{"formula": "Rb2Al2Sb3", "sg": "C2/m", "xc": "r²SCAN+rVV10, from the elastic constants", "polycrystalline longitudinal sound velocity [km s⁻¹]": 3.22, "polycrystalline transverse sound velocity [km s⁻¹]": 1.75, "elastic Debye temperature [K]": 177}